Calculated properties

Q: What does HISS give for nitrogen substituting for oxygen in amorphous InGaZnO4 with a low density of 4.75 g/cm³ (mean over sites, E_F = E_c, versus ½N2 and ½O2) (remark: a learned potential made the glass; not checked against measurements, and a related check on crystals missed)?
A: The formation energy (charge +1) is 6.45 eV and the formation energy (charge -1) is 3.81 eV.